First-principles data

bare Cu(111) surface, reaction EtOH → OEt* + H* (by O-H scission; EtOH = ethanol), 0.88 nm² cell, gas at 10 Pa / transition-state theory on r²SCAN+rVV10 (remark: this method missed its lab check on sticking probabilities; assumes that the H is carried off) / log10 of the net rate per site in s⁻¹ at 150 °C, for this reaction in the absence of competing ones -3.1 / log10 of the net rate per site in s⁻¹ at 250 °C, for this reaction in the absence of competing ones -2.3 / log10 of the net rate per site in s⁻¹ at 350 °C, for this reaction in the absence of competing ones -1.7 / log10 of the net rate per site in s⁻¹ at 450 °C, for this reaction in the absence of competing ones -1.2
gas-phase reaction CH3C(O)OH + Si(OCH3)(OSiH3)3 → Si(OH)(OSiH3)3 + CH3OC(CH3)O, second reactant: a molecular model of a methoxy group; surface modeled: silica / transition-state theory with Eckart tunneling on PBE0-D3(BJ)//ωB97X-D3(BJ) (remark: not checked against measurements) / log10 of the high-pressure-limit rate constant (cm³ molecule⁻¹ s⁻¹) at 100 °C -50.8 / log10 of the high-pressure-limit rate constant (cm³ molecule⁻¹ s⁻¹) at 200 °C -43.5 / log10 of the high-pressure-limit rate constant (cm³ molecule⁻¹ s⁻¹) at 300 °C -38.7 / log10 of the high-pressure-limit rate constant (cm³ molecule⁻¹ s⁻¹) at 400 °C -35.3
gas-phase dissociative ionization e⁻ + Co(NMe2)2 → Co(NMe2) + NMe2⁺ + 2 e⁻ / PBE0-D3(BJ)//ωB97X-D3(BJ) (remark: not checked against measurements; a ground state's spin is unsure; an electronic state is unsure; the ion is taken intact, though it has a lower isomer) / thermodynamic energy threshold E_thr at 0 K 11.63 eV
interstitial H in amorphous In-Zn oxide (In:Zn = 5:1), charge -1, as a hydroxyl whose O is bonded to Zn at 1.97 Å, In at 2.18 Å, with the next O 1.77 Å from H / r²SCAN (remark: a learned potential made the glass; this method's wavenumbers just missed their lab check) / calculated harmonic O-H stretch frequency 3479 cm⁻¹ / r(O–H) 0.974 Å / Bader charge of H 0.58 e
GaF3 in its bulk form (R-3c), etch reaction GaF3(s) + 2 HCOOH(g) → GaF(HCOO)2(g) + 2 HF(g) / ωB97M-V//r²SCAN+rVV10 (remark: only r2SCAN+rVV10 has a lab check's verdict) / energy change of the overall reaction per etched atom 2.19 eV
ZrCp(NMe2)3 adsorbed on α-quartz SiO2(0001) with 9.7 geminal silanols per nm², coverage 0.70 per nm², intact / r²SCAN+rVV10 / distortion energy of the surface on adsorption 0.34 eV / deformation energy of the adsorbate 0.11 eV / interaction energy of adsorbate and substrate frozen in their adsorbed geometries -1.32 eV / adsorption energy contribution from nonlocal vdW correlation -0.58 eV
abstraction ReF6(g) + H(g) → ReF5(g) + HF(g) / transition-state theory with Eckart tunneling on ωB97M-V//ωB97X-D3(BJ) (remark: not checked against measurements; strong spin-orbit coupling is left out) / log10 of the ratio of reaction rate to collision rate at 100 °C in the high-pressure limit -5.1 / log10 of the ratio of reaction rate to collision rate at 200 °C in the high-pressure limit -4.4 / log10 of the ratio of reaction rate to collision rate at 300 °C in the high-pressure limit -3.9 / log10 of the ratio of reaction rate to collision rate at 400 °C in the high-pressure limit -3.6
an O vacancy near the interface of GeO2 on Ge(001), 0.6 Å into the amorphous GeO2 from interface 1, total charge 0, reaction: Ge-Ge + H2O → Ge-OH + H-Ge / r²SCAN+rVV10 (remark: one path at one site in one model; an end point may not be fully relaxed; may include a change elsewhere in the stack; not checked against measurements) / transition-state energy relative to the isolated neutral site and gas-phase H2O 0.24 eV / FS energy referenced to the separated reactants, neutral site and gas-phase H2O -0.73 eV
H2O + GeH2F(GeH3) → H2 + GeHF(OH)(GeH3) (in water), undissociated molecules at 1 mol/L in pure water, no explicit solvent / r²SCAN-D4/SMD//B3LYP-D4 (remark: checked against only a few measurements) / reaction free energy at 25 °C -24.6 kJ/mol
AlH(acac) adsorbed on the Ir(111) surface, acac: acetylacetonate / optB88-vdW//rev-vdW-DF2 (remark: the same calculation in rev-vdW-DF2 missed its lab check) / reaction energy to form it from solid aluminum and gaseous CH4, H2O and H2 0.59 eV
gas-phase dissociative electron attachment e⁻ + SnMe(NH2) → SnMe⁻ + NH2 / ωB97M-V//ωB97X-D3(BJ) (remark: not checked against measurements) / thermodynamic energy threshold E_thr at 0 K 2.41 eV
Cu2O(100) with 5.6 bridging OH per nm² (a model of copper's native oxide), reaction O-H* + Mo(C6H6)2 → O-Mo(C6H6)(C6H6·H)*, 1.43 nm² cell / optB88-vdW//r²SCAN+rVV10 (remark: r2SCAN+rVV10 missed its lab check on barriers; a lower path may exist; a structure isn't fully relaxed) / E_TS − E(separated reactants) 0.60 eV
substrate-free HfO2 film 8 cation layers thick, cut parallel to the (100) plane of the tetragonal P42/nmc crystal, indexed on a 3.6 × 3.6 × 5.2 Å cell, with 1 × (O added as a peroxide) on each face per 37 Å² cell / r²SCAN+rVV10 (remark: not checked against measurements; it may have no barrier to the lower form; only metastable) / average surface M–O_2c bond length 1.99 Å / average Bader charge on surface O atoms bonded to 2 cations -1.25 e / average surface M–O_3c bond length 2.11 Å / average Bader charge on surface O atoms bonded to 3 cations -1.30 e / mean bond length of peroxide O bound to 2 cations (at the surface) 2.19 Å / mean Bader charge of peroxide O bound to 2 cations (at the surface) -0.68 e
amorphous form of InGaZnO4, Ga atom (bonded to 4 O; 2.57 Å from the defect) at interstitial H (charge -1; as a hydroxyl; nearest metals Ga at 2.6 Å, Zn at 2.6 Å, Zn at 2.7 Å, In at 3.0 Å and Ga at 3.2 Å) / r²SCAN (remark: not checked against measurements; a learned potential made the glass; it may ionize in a larger cell; metals trap two of the electrons, and in HSE06 such forms are almost never as stable as charge +1; includes a lasting rearrangement of the glass; without the cell's charged background, about 0.2 eV higher per unit of positive charge; with the core hole its sign may differ) / initial-state ΔBE(Ga 1s) vs. the Ga mean in the defect-free film -0.10 eV / initial-state Ga 1s core-level shift (CLS) from the same atom's binding energy in the pristine structure -0.07 eV
Al(CH3)2Br(a) → Al(CH3)2(a) + Br(a) on the Al-terminated (110) face of Al3Ti / harmonic transition-state theory on optB88-vdW//rev-vdW-DF2 (remark: the same calculation in rev-vdW-DF2 missed its lab check on barriers; only an estimate, as no saddle converged) / log10 of the reverse rate constant in s⁻¹ at 300 °C, per site at unit coverages 12.1 / log10 of the reaction probability per gas-surface collision at 300 °C 0.0
H2O adsorbed on a freestanding graphene sheet, coverage 0.77 per nm², intact / r²SCAN+rVV10 / adsorption energy, negative when adsorption is favourable -0.13 eV